First-principles data

formula; symmetry; system; theory; remark; result
CSi3; P3m1; +5.4% shear strain between [0001] and [1-100]; r2SCAN; -; "density of states within about 0.2 eV of the Fermi energy 0.221 states/eV per atom; mean Fermi speed 5.672 10⁵ m/s"
tetragonal Hg3 S2 Se1; I-4m2; -; PET-OMat-S (machine-learned potential); -; "Voigt–Reuss–Hill shear modulus 16.04 GPa; Young's modulus (Voigt–Reuss–Hill average) 43.15 GPa; C11 74.38 GPa; C12 24.18 GPa; C13 40.48 GPa; C33 57.88 GPa"
cubic Fe1 La2 Mn1 O6; Fm-3m; -; PBE; doubtful; "density of states within about 0.2 eV of the Fermi energy 0.478 states/eV per atom; near-E_F spin polarization -99.85 %; maximum spin magnetic moment on a single atom 3.460 μB"
CdB2I8; P-3m1; on the lattice of MgB2I8; PBE+D3(BJ); -; "nearest-neighbor distance averaged over all atoms 2.308 angstrom; ⟨d_NN⟩ (Cd site, 6-fold coordination) 3.029 angstrom"